Computed values

formula, symmetry, case, method, remark, result
MgGeN₂, "R3̄m, No. 166", +0.5% strain applied along the [112̄0] axis, PBEsol+D3, -, "energy relative to the unstrained cell 0.290 meV/atom; uniaxial stress, positive in tension 1.941 GPa"
half-Heusler TiIrAs, -, +1% isotropic strain within the (001) plane, GGA-PBEsol, -, "energy relative to the unstrained cell 2.182 meV/atom; mean in-plane stress, positive in tension 2.114 GPa"
Ag5Sn, R32, +3.6% biaxial strain in the (10-10) plane, PET-OMAD-S (machine-learned potential), -, "energy relative to the unstrained cell 16.93 meV/atom; mean in-plane stress, positive in tension 4.375 GPa"
layered LiCoO₂, "R3̄m, No. 166", "uniaxial ε_[11̄00] = +3.6%, ε_⊥ = 0", PET-MAD-S 1.6+D3(BJ) (machine-learned potential), -, "energy relative to the unstrained cell 10.89 meV/atom; uniaxial stress, positive in tension 12.21 GPa"
Zr2TiPt3GeSi2, Imm2, +0.75% shear strain between [010] and [001], SevenNet-l3i5 (machine-learned potential), -, energy relative to the unstrained cell 0.132 meV/atom; shear stress 0.291 GPa
cubic BAs, F-43m, -1% biaxial strain in the (110) plane, PET-OMat-S (machine-learned potential), -, "energy relative to the unstrained cell 2.822 meV/atom; mean in-plane stress, positive in tension -3.334 GPa"
CsTlCu2Br3Cl, P1, "+2.4% biaxial strain in the (001) plane, other dimensions held", r²SCAN, -, "energy relative to the unstrained cell 2.920 meV/atom; mean in-plane stress, positive in tension 0.525 GPa"
Mg₄Zn₃O₇, "I4/mmm, No. 139", -1.5% isotropic strain within the (001) plane, rigid-ion Morse (force field), -, "energy relative to the unstrained cell 4.710 meV/atom; mean in-plane stress, positive in tension -5.610 GPa"
ZnInAsSe, "R3m, No. 160", "+1% biaxial strain in (0001), no Poisson relaxation", TM, -, "energy relative to the unstrained cell 1.772 meV/atom; mean in-plane stress, positive in tension 1.261 GPa"
CaWO₄, "P2/c, No. 13", +0.8% isotropic strain within the (100) plane, GGA-PBEsol, -, "energy relative to the unstrained cell 0.811 meV/atom; mean in-plane stress, positive in tension 1.266 GPa"
Ba2Zn2AsSbF2, P4mm, -1.5% uniaxial strain along [100], PET-MAD-S 1.6 (machine-learned potential), -, "energy relative to the unstrained cell 1.281 meV/atom; uniaxial stress, positive in tension -1.206 GPa"
BSi₂As, "I4̄2d, No. 122", -0.5% isotropic strain within the (100) plane, r²SCAN, -, "energy relative to the unstrained cell 0.609 meV/atom; mean in-plane stress, positive in tension -1.210 GPa"
LaIrH₆, "R3̄m, No. 166", +2.4% isotropic strain within the (112̄0) plane, r2SCAN+D3(BJ), -, "energy relative to the unstrained cell 5.067 meV/atom; mean in-plane stress, positive in tension 3.561 GPa"
GeSi₅, "I4̄m2, No. 119", -3% strain applied along the [110] axis, GGA-PBEsol, -, "energy relative to the unstrained cell 6.639 meV/atom; uniaxial stress, positive in tension -3.312 GPa"
MgZn3Se2Te2, P3m1, "-3.6% biaxial strain in the (0001) plane, other dimensions held", r2SCAN+D3(BJ), -, "energy relative to the unstrained cell 28.15 meV/atom; mean in-plane stress, positive in tension -5.161 GPa"
3R graphite (C), -, +1% strain applied along the [112̄0] axis, SCAN+rVV10, -, "energy relative to the unstrained cell 2.804 meV/atom; uniaxial stress, positive in tension 10.53 GPa"
Ba₃Sc₄O₉, "R3̄, No. 148", +4.5% isotropic strain within the (112̄0) plane, r²SCAN, -, "energy relative to the unstrained cell 46.37 meV/atom; mean in-plane stress, positive in tension 10.64 GPa"
Au2AgIn2Sn, P-4m2, -0.75% biaxial strain in the (001) plane, GGA-PBEsol, doubtful, energy relative to the unstrained cell 0.261 meV/atom
HfZrSnS₆, "Cm, No. 8", -1% isotropic strain within the (001) plane, r2SCAN+D3(BJ), -, "energy relative to the unstrained cell 2.354 meV/atom; mean in-plane stress, positive in tension -1.676 GPa"
3R-WS2, R3m, +6.75% shear strain between [11-20] and [0001], MACE-MPA-0+D3(BJ) (machine-learned potential), -, energy relative to the unstrained cell 3.468 meV/atom; shear stress 1.030 GPa
ThTlInF₆, "P6̄, No. 174", +3% isotropic strain within the (0001) plane, PET-OMat-S (machine-learned potential), -, "energy relative to the unstrained cell 7.921 meV/atom; mean in-plane stress, positive in tension 2.223 GPa"
Na₂PbHgCl₆, "R3, No. 146", +1.5% strain applied along the [11̄00] axis, LDA, -, "energy relative to the unstrained cell 0.265 meV/atom; uniaxial stress, positive in tension 0.229 GPa"
ZnSiSb₂, "I4̄2d, No. 122", +1% isotropic strain within the (100) plane, r²SCAN, -, "energy relative to the unstrained cell 1.585 meV/atom; mean in-plane stress, positive in tension 0.911 GPa"
rock-salt InAs, -, -3% strain applied along the [110] axis, OFR2, doubtful, energy relative to the unstrained cell 6.127 meV/atom
SrCu₂O₂, "I4₁/amd, No. 141", +1% strain applied along the [001] axis, rigid-ion Morse (force field), doubtful: it relaxed to a cell whose proportions differ from the given one's by over 8%, "energy relative to the unstrained cell 0.678 meV/atom; uniaxial stress, positive in tension 1.569 GPa"
NaBC, "P6₃/mmc, No. 194", -3% isotropic strain within the (0001) plane, r²SCAN, -, "energy relative to the unstrained cell 33.16 meV/atom; mean in-plane stress, positive in tension -20.04 GPa"
Sn₂Ge₇Si₃, "P3m1, No. 156", +4.5% shear deformation between [11̄00] and [112̄0], r2SCAN+SOC, -, energy relative to the unstrained cell 7.492 meV/atom; shear stress 2.212 GPa
orthorhombic perovskite SrZrO₃, "Pnma, No. 62", "+2% biaxial strain in (001), no Poisson relaxation", r2SCAN+D3(BJ)-ATM+SOC, -, "energy relative to the unstrained cell 12.39 meV/atom; mean in-plane stress, positive in tension 6.898 GPa"
AgAlSnS₄, "I4̄, No. 82", +0.8% isotropic strain within the (001) plane, PET-OMat-S (machine-learned potential), -, "energy relative to the unstrained cell 0.338 meV/atom; mean in-plane stress, positive in tension 0.279 GPa"
Mg₃ZnO₄, "Cmmm, No. 65", +1.2% isotropic strain within the (001) plane, r²SCAN, -, "energy relative to the unstrained cell 3.026 meV/atom; mean in-plane stress, positive in tension 4.463 GPa"
GeSi₇, "P4̄m2, No. 115", -1.5% strain applied along the [001] axis, GFN1-xTB (tight binding), -, "energy relative to the unstrained cell 1.317 meV/atom; uniaxial stress, positive in tension -1.255 GPa"
Na₃H₂At, "I4/mmm, No. 139", +1% isotropic strain within the (001) plane, r²SCAN, -, "energy relative to the unstrained cell 0.736 meV/atom; mean in-plane stress, positive in tension 0.537 GPa"